Simulation summary

With HSE, we obtain for HfO2 in the polar orthorhombic Pca2_1 structure with S substituted on 1.56% of the anion sites (unstrained Hf32O63S supercell) (remark: not checked against measurements) a VRH bulk modulus of 214 GPa and a polycrystalline shear modulus in the Hill approximation of 115 GPa.
With r2SCAN+rVV10, we obtain for aluminum and hydrogen co-doped monoclinic HfO2 (P21/c) with cation-site and anion-site dopant fractions of 6.25% and 3.12% respectively (zero stress, one Hf30Al2O62H2 special quasirandom structure (SQS)) (remark: not checked against measurements) a VRH bulk modulus of 203 GPa and a polycrystalline shear modulus in the Hill approximation of 98 GPa.
Calculations on the tetragonal polymorph of Hf0.5Zr0.5O2 (P42/nmc) with 3.12% of its cation sites taken by La and 3.12% by P (zero stress, one Hf15Zr15LaPO64 special quasirandom structure (SQS)) with r2SCAN+rVV10 (remark: not checked against measurements; the tetragonal cell is distorted, and is tetragonal only on average) yield a VRH bulk modulus of 142 GPa and a polycrystalline shear modulus in the Hill approximation of 39 GPa.
Calculations on Ga- and P-codoped o-Hf0.5Zr0.5O2 (Pca2₁), Ga at 3.12% and P at 3.12% of the cation sublattice (zero stress, one Hf15Zr15GaPO64 special quasirandom structure (SQS)) with r2SCAN+rVV10 (remark: not checked against measurements) yield a VRH bulk modulus of 198 GPa and a polycrystalline shear modulus in the Hill approximation of 98 GPa.
Calculations on the tetragonal polymorph of Hf0.5Zr0.5O2 (P42/nmc) with 3.12% of its cation sites taken by Ge and 3.12% by Ce (zero stress, one Hf15Zr15GeCeO64 special quasirandom structure (SQS)) with r2SCAN+rVV10 (remark: not checked against measurements) yield a VRH bulk modulus of 187 GPa and a polycrystalline shear modulus in the Hill approximation of 61 GPa.
Calculations on Sc- and V-codoped o-Hf0.5Zr0.5O2 (Pca2₁), Sc at 9.38% and V at 9.38% of the cation sublattice (zero stress, one Hf13Zr13Sc3V3O64 special quasirandom structure (SQS)) with LDA (remark: not checked against measurements; uncertain, as one strain is very soft) yield a VRH bulk modulus of 167 GPa and a polycrystalline shear modulus in the Hill approximation of 81 GPa.
With LDA, we obtain for Pca2_1 HfO2:(Al,Y) with 3.12% Al and 3.12% Y on the cation sublattice and 1.56% charge-compensating V_O on the O sublattice (zero stress, one Hf30AlYO63 special quasirandom structure (SQS)) (remark: not checked against measurements) a VRH bulk modulus of 222 GPa and a polycrystalline shear modulus in the Hill approximation of 109 GPa.
Calculations on Ba- and W-codoped o-HfO2 (Pca2₁), Ba at 3.12% and W at 3.12% of the cation sublattice (zero stress, one Hf30BaWO64 special quasirandom structure (SQS)) with r²SCAN (remark: not checked against measurements) yield a VRH bulk modulus of 186 GPa and a polycrystalline shear modulus in the Hill approximation of 103 GPa.